## SiF2I2* → SiF2I* + I* on the Si-terminated NiSi2(111) surface
optB88-vdW//rev-vdW-DF2 results
remark: the same calculation in rev-vdW-DF2 missed its lab check
activation energy from the adsorbed reactant: 0.26 eV
transition-state level on the energy profile, with the gas-phase reactant as zero: -0.35 eV

## fragmentation of adsorbed SiHOH into OH and SiH adspecies on Si-terminated Mo3Si(110)
r2SCAN+rVV10//rev-vdW-DF2 results
remark: the same calculation in rev-vdW-DF2 missed its lab check
activation energy from the adsorbed reactant: 0.55 eV

## reaction CH* → C* + H* on Si-terminated MnP-type RhSi(011) (axes b < a < c)
optB88-vdW//rev-vdW-DF2 results
remark: the same calculation in rev-vdW-DF2 missed its lab check
activation energy from the adsorbed reactant: 1.43 eV

## dissociation of adsorbed CHNH into adsorbed HCN and H on the Al/Rh-terminated RhAl(110) surface
optB88-vdW//rev-vdW-DF2 results
remark: the same calculation in rev-vdW-DF2 missed its lab check; further bonds break past the saddle
activation energy from the adsorbed reactant: 1.52 eV

## SiCl3CH3* dissociation into SiCl2CH3* and Cl* on the Si-terminated C49-TiSi2(021) surface (a < c < b)
optB88-vdW//rev-vdW-DF2 results
remark: the same calculation in rev-vdW-DF2 missed its lab check
activation energy from the adsorbed reactant: 0.76 eV
transition-state level on the energy profile, with the gas-phase reactant as zero: 0.27 eV

## dissociation of adsorbed COOH into adsorbed CO2 and H on the Al/Sc-terminated Al3Sc(111) surface
RPBE//rev-vdW-DF2 results
activation energy from the adsorbed reactant: 0.62 eV

## the reaction C2H5* → C2H4* + H* on Mo(110)
rev-vdW-DF2 results
remark: this method missed its lab check
activation energy from the adsorbed reactant: 0.30 eV

## fragmentation of adsorbed Ti(C2H5)F3 into TiF3 and C2H5 adspecies on Al-terminated Al3Ti(110)
r2SCAN+rVV10//rev-vdW-DF2 results
remark: the same calculation in rev-vdW-DF2 missed its lab check
activation energy from the adsorbed reactant: 0.96 eV

## IrSi(011) surface reaction cyclo[C(CH2CH3)CH2CH2CH2CH2]* → cyclo[C(CH2CH3)CH2CH2CH2CH]* + H* (silicon termination, unit cell with b < a < c)
rev-vdW-DF2 results
remark: this method missed its lab check
activation energy from the adsorbed reactant: 0.97 eV

## MoOCl4* → MoCl4* + O* on the Si-terminated Mo5Si3(110) surface
r2SCAN+rVV10//rev-vdW-DF2 results
remark: the same calculation in rev-vdW-DF2 missed its lab check; it probably has a faster way to split; further bonds break past the saddle
activation energy from the adsorbed reactant: 0.31 eV
transition-state level on the energy profile, with the gas-phase reactant as zero: -3.52 eV

## reaction Cu(hfac)2* → Cu(hfac)* + hfac* on Al-terminated θ-CuAl2(001) precovered with 3.8 CH3 per nm², 1.83 nm² cell, hfac: hexafluoroacetylacetonate
r2SCAN+rVV10//rev-vdW-DF2 results
remark: the same calculation in rev-vdW-DF2 missed its lab check on clean surfaces' barriers; the surface itself rearranges; it may split as it lands; the saddle has no imaginary mode on a rigid slab; the search may have missed a lower arrangement of the layer
activation energy from the adsorbed reactant: 0.18 eV

## CH2CCCHCHCH(ads) → CH2CCCHCHC(ads) + H(ads) on the Rh(211) surface
optB88-vdW//rev-vdW-DF2 results
remark: the same calculation in rev-vdW-DF2 missed its lab check
activation energy from the adsorbed reactant: 0.56 eV

## CH3C(O)O(ads) → CH2C(O)O(ads) + H(ads) on the Ir(111) surface
rev-vdW-DF2 results
remark: this method missed its lab check
activation energy from the adsorbed reactant: 1.30 eV

## dissociation of adsorbed NH3 into adsorbed NH2 and H on the Al/Ni-terminated NiAl(110) surface
optB88-vdW//rev-vdW-DF2 results
remark: the same calculation in rev-vdW-DF2 missed its lab check
activation energy from the adsorbed reactant: 1.14 eV
transition-state level on the energy profile, with the gas-phase reactant as zero: 0.25 eV

## CH3C(C)CH3* → CH3C(C)CH2* + H* on the Si-terminated TaSi2(10-12) surface
RPBE//rev-vdW-DF2 results
activation energy from the adsorbed reactant: 0.84 eV

## the reaction CH2C(O)CHC(CH2)O* → CH2C(O)CHC(CH)O* + H* on Ru(0001) precovered with 3.9 O per nm², 1.02 nm² cell
optB88-vdW//rev-vdW-DF2 results
remark: the same calculation in rev-vdW-DF2 missed its lab check on clean surfaces' barriers; the layer rearranges into a higher form than its reference, and a lower one may exist
activation energy from the adsorbed reactant: 1.44 eV
activation energy of the reverse reaction from the separately adsorbed products: 0.28 eV
difference in gas-referenced transition-state energy between the covered and clean surfaces (covered − clean): 0.79 eV